* RuSF2 (C2/m): r2SCAN+rVV10 net magnetic moment μ 0.00 μB/atom
* TlZr$_{3}$F$_{13}$ (#164): r2SCAN+rVV10 net magnetic moment μ 0.00 μB/atom
* Ti$_{2}$SiO$_{6}$ (#162): r2SCAN net magnetic moment μ 0.00 μB/atom
* Na$_{2}$Li$_{2}$Mn$_{2}$P$_{2}$S (#107): r2SCAN net magnetic moment μ 0.00 μB/atom
* Li$_{3}$Y$_{2}$Fe$_{5}$Te$_{10}$ (#12): r2SCAN (remark: the magnetic order is undecided) net magnetic moment μ 0.00 μB/atom
* FeCo$_{2}$Ni (#164): r2SCAN net magnetic moment μ 1.83 μB/atom
* In$_{2}$SiO$_{5}$ (#58): r2SCAN net magnetic moment μ 0.00 μB/atom
* Ca$_{3}$LaGaSb$_{4}$ (#47): r2SCAN net magnetic moment μ 0.00 μB/atom
* ZrCoNi$_{2}$P (#119): r2SCAN+rVV10 net magnetic moment μ 0.36 μB/atom
* Ti$_{3}$FeN (#221): PBEsol net magnetic moment μ 0.37 μB/atom
* Ti$_{2}$O$_{3}$(NO$_{3}$)$_{2}$ (#2): r2SCAN+U+rVV10 net magnetic moment μ 0.00 μB/atom
* BaCaSn$_{2}$Sb$_{4}$ (#6): r2SCAN net magnetic moment μ 0.00 μB/atom
* barium oxide (BaO) (#215): r2SCAN net magnetic moment μ 0.00 μB/atom
* trirutile Ta$_{2}$VO$_{6}$: HSE06 net magnetic moment μ 0.00 μB/atom
* NaAgF$_{4}$ (#52): r2SCAN net magnetic moment μ 0.00 μB/atom
* CaZrAs (#139): r2SCAN net magnetic moment μ 0.00 μB/atom